DFT results

crystal & case & functional & remark & result \\
\hline
a-SiO$_{2}$ surface, OH coverage 4.1 nm⁻² & reaction O-H* + O-Zr(C5H5)(NMe2)2* → (O)2Zr(C5H5)(NMe2)* + HNMe2 (later ligand exchange; following O-H* + ZrCp(NMe2)3 → O-Zr(C5H5)(NMe2)2* + HNMe2; the grafted Zr is bonded to one O of the surface), surface supercell of 1.45 nm² & transition-state theory on HSE06-D3(BJ)//r2SCAN+rVV10 & r2SCAN+rVV10 missed its lab check on barriers; one patch of a glass that a learned potential made & base-10 logarithm of the barrier-crossing rate constant in s⁻¹ at 100 °C 8.3; base-10 logarithm of the barrier-crossing rate constant in s⁻¹ at 200 °C 9.2; base-10 logarithm of the barrier-crossing rate constant in s⁻¹ at 300 °C 9.9; base-10 logarithm of the barrier-crossing rate constant in s⁻¹ at 400 °C 10.3 \\
β-Si$_{3}$N$_{4}$(0001) terminated with 6.0 NH$_{2}$ and 6.0 NH groups per nm² & reaction N-H* + ZrCl4 → N-ZrCl3* + HCl (first ligand exchange), surface supercell of 1.50 nm² & transition-state theory on rev-vdW-DF2//r2SCAN+rVV10 & r2SCAN+rVV10 missed its lab check on barriers; a higher saddle may lie on the way; other bonds change too; the products lie above the transition state & log10 k (s⁻¹) for barrier crossing from the adsorbed state, 100 °C -0.8; log10 k (s⁻¹) for barrier crossing from the adsorbed state, 200 °C 2.1; log10 k (s⁻¹) for barrier crossing from the adsorbed state, 300 °C 4.1; log10 k (s⁻¹) for barrier crossing from the adsorbed state, 400 °C 5.5 \\
F-terminated Si(100)-(2×1), one F per dimer atom & etch step (*Si)SiF3 + *Si-F → *Si + *Si + SiF4(g) (SiF4 leaving, with a neighbour's F; once the site has reacted with 2 F2), cell area 1.18 nm² & transition-state theory on r2SCAN+rVV10 & this method missed its lab check on barriers & log10 of the first-order rate constant k (s⁻¹) for crossing the barrier at 25 °C -11.7; log10 of the first-order rate constant k (s⁻¹) for crossing the barrier at 250 °C -0.8; log10 of the first-order rate constant k (s⁻¹) for crossing the barrier at 600 °C 4.9 \\
otherwise clean Si$_{0.5}$Ge$_{0.5}$(001)-(2×1) coherently strained to Si (−2.0% strain) & reaction SiH2CH3* → SiH(CH3)* + H* (decomposition of an adsorbed fragment; the group's H moves to a surface Si atom that is three or more bonds from its site, and its Si atom bonds to a surface Ge atom that is two bonds from its site) at the two atoms of one dimer (Si-SiH2CH3 and Si-H), surface supercell of 2.36 nm² & transition-state theory on HSE06-D3(BJ)//r2SCAN+rVV10 & r2SCAN+rVV10 missed its lab check on barriers; a spin crossing wasn't calculated; a state with two lone dangling bonds may have a lower, spin-polarized form; a structure isn't fully relaxed; one random arrangement of the alloy & log10[k(400 °C)/s⁻¹], starting from the first state of the path 5.2; log10[k(600 °C)/s⁻¹], starting from the first state of the path 7.0; log10[k(800 °C)/s⁻¹], starting from the first state of the path 8.1; log10[k(1000 °C)/s⁻¹], starting from the first state of the path 8.9 \\
H/Si(001)-(2×1), H-covered everywhere but the reaction site & reaction Ge2H6(g) → GeH3* + GeH3* (dissociative adsorption; GeH3 goes to the Si atom and GeH3 to the C atom) at the two atoms of one dimer (bare Si and bare C), surface supercell of 2.36 nm² & transition-state theory on r2SCAN+rVV10 & this method missed its lab check on barriers & log10 k (s⁻¹) for barrier crossing from the adsorbed state, 800 °C 9.7; log10 k (s⁻¹) for barrier crossing from the adsorbed state, 1000 °C 10.1 \\
clean Si(001)-2×1 & reaction Sn (second layer) + Si (top layer) → Sn (top layer) + Si (second layer) (direct exchange between the top two layers; the two bonded atoms swap places directly, with no adatom or vacancy to help), 2.36 nm² cell & transition-state theory on rev-vdW-DF2//r2SCAN+rVV10 & not checked against measurements; a bare dimer is flat rather than buckled in some state; its electronic state is in doubt & base-10 logarithm of the barrier-crossing rate constant in s⁻¹ at 400 °C 7.1; base-10 logarithm of the barrier-crossing rate constant in s⁻¹ at 600 °C 8.6; base-10 logarithm of the barrier-crossing rate constant in s⁻¹ at 800 °C 9.5; base-10 logarithm of the barrier-crossing rate constant in s⁻¹ at 1000 °C 10.1 \\
bare GaN (10-10) slab subjected to −3.0% in-plane strain & reaction NH3(g) → NH2* + H* (dissociative adsorption; NH2 goes to the Ga atom and H to the N atom) at two bonded surface atoms (bare Ga and bare N), surface supercell of 1.24 nm² & transition-state theory on rev-vdW-DF2//r2SCAN+rVV10 & r2SCAN+rVV10 missed its lab check on barriers & log10 k (s⁻¹) for barrier crossing from the adsorbed state, 700 °C 9.1; log10 k (s⁻¹) for barrier crossing from the adsorbed state, 900 °C 9.9; log10 k (s⁻¹) for barrier crossing from the adsorbed state, 1100 °C 10.4 \\
H/Ge(110) at a coverage of one H on every top-layer Ge atom & etch step (*Ge)(*GeH)2GeF + HF(g) + NH3(g) → (*Ge)(*GeH)GeF2 + *GeH2 + NH3(g) (HF breaking the Ge-Ge chain bond, with NH3 as the proton's relay), in-plane cell area of 1.36 nm² & transition-state theory on r2SCAN+rVV10 & this method missed its lab check on barriers & log₁₀ of the surface reaction rate constant k (s⁻¹) from the adsorbed state at 25 °C -22.0; log₁₀ of the surface reaction rate constant k (s⁻¹) from the adsorbed state at 250 °C -7.3; log₁₀ of the surface reaction rate constant k (s⁻¹) from the adsorbed state at 600 °C 0.5 \\
clean Si(001)-2×1, strained by −1.5% in its plane & reaction Sb (second layer) + Si (top layer) → Sb (top layer) + Si (second layer) (direct exchange between the top two layers; the two bonded atoms swap places directly, with no adatom or vacancy to help), 2.29 nm² cell & transition-state theory on RPBE//r2SCAN+rVV10 & not checked against measurements & base-10 logarithm of the barrier-crossing rate constant in s⁻¹ at 400 °C 9.4; base-10 logarithm of the barrier-crossing rate constant in s⁻¹ at 600 °C 10.3; base-10 logarithm of the barrier-crossing rate constant in s⁻¹ at 800 °C 10.9; base-10 logarithm of the barrier-crossing rate constant in s⁻¹ at 1000 °C 11.2 \\
Mo(110) surface, no adsorbates or surface termination groups & reaction WF4* → WF3* + F* (further dissociation; following WF6 → WF5* + F* and then WF5* → WF4* + F*; the grafted W is bonded to four Mo of the surface), surface supercell of 1.12 nm² & transition-state theory on RPBE//r2SCAN+rVV10 & not checked against measurements & base-10 logarithm of the barrier-crossing rate constant in s⁻¹ at 100 °C 2.9; base-10 logarithm of the barrier-crossing rate constant in s⁻¹ at 200 °C 5.0; base-10 logarithm of the barrier-crossing rate constant in s⁻¹ at 300 °C 6.3; base-10 logarithm of the barrier-crossing rate constant in s⁻¹ at 400 °C 7.2 \\
clean Si$_{0.75}$Ge$_{0.25}$(001)-(2×1) with a$_{in}$-plane = a_Si (ε = −1.0%) & reaction SiH4(g) → SiH3* + H* (dissociative adsorption; SiH3 goes to the Ge atom and H to the Si atom) at the two atoms of one dimer (bare Si and bare Ge), surface supercell of 2.36 nm² & transition-state theory on r2SCAN+rVV10 & this method missed its lab check on barriers; one random arrangement of the alloy & log10 k (s⁻¹) for barrier crossing from the adsorbed state, 800 °C 10.6; log10 k (s⁻¹) for barrier crossing from the adsorbed state, 1000 °C 10.9 \\
bare Si(001)-(2×1) surface, biaxial strain −3.0% & reaction Te (adatom) + Si (top layer) → Te (top layer) + Si (adatom) (an adatom's exchange into the top layer), surface supercell of 2.22 nm² & transition-state theory on r2SCAN+rVV10 & not checked against measurements & base-10 logarithm of the barrier-crossing rate constant in s⁻¹ at 400 °C -0.5; base-10 logarithm of the barrier-crossing rate constant in s⁻¹ at 600 °C 2.6; base-10 logarithm of the barrier-crossing rate constant in s⁻¹ at 800 °C 4.5; base-10 logarithm of the barrier-crossing rate constant in s⁻¹ at 1000 °C 5.9 \\
bare InP(110) & reaction Al (adatom) + In (top layer) → Al (top layer) + In (adatom) (an adatom's exchange into the top layer), surface supercell of 1.47 nm² & transition-state theory on rev-vdW-DF2//r2SCAN+rVV10 & not checked against measurements; its electronic state is in doubt & base-10 logarithm of the barrier-crossing rate constant in s⁻¹ at 400 °C 7.3; base-10 logarithm of the barrier-crossing rate constant in s⁻¹ at 550 °C 8.3; base-10 logarithm of the barrier-crossing rate constant in s⁻¹ at 700 °C 9.0 \\
hydroxylated α-Al2O3(0001), with 15.3 bridging OH per nm² & reaction O-H* + O-Mg(C5H5)* → (O)2Mg* + CpH (later ligand exchange; following O-H* + MgCp2 → O-Mg(C5H5)* + CpH; the grafted Mg is bonded to one O and two OH of the surface), 1.37 nm² cell & transition-state theory on rev-vdW-DF2//r2SCAN+rVV10 & r2SCAN+rVV10 missed its lab check on barriers; the products lie above the transition state & base-10 logarithm of the barrier-crossing rate constant in s⁻¹ at 100 °C 3.7; base-10 logarithm of the barrier-crossing rate constant in s⁻¹ at 200 °C 5.6; base-10 logarithm of the barrier-crossing rate constant in s⁻¹ at 300 °C 6.8; base-10 logarithm of the barrier-crossing rate constant in s⁻¹ at 400 °C 7.6 \\
bare InP(110) & reaction Mg (adatom) + In (top layer) → Mg (top layer) + In (adatom) (an adatom's exchange into the top layer), surface supercell of 1.47 nm² & transition-state theory on RPBE//r2SCAN+rVV10 & not checked against measurements; its electronic state is in doubt & base-10 logarithm of the barrier-crossing rate constant in s⁻¹ at 400 °C 7.6; base-10 logarithm of the barrier-crossing rate constant in s⁻¹ at 550 °C 8.6; base-10 logarithm of the barrier-crossing rate constant in s⁻¹ at 700 °C 9.3 \\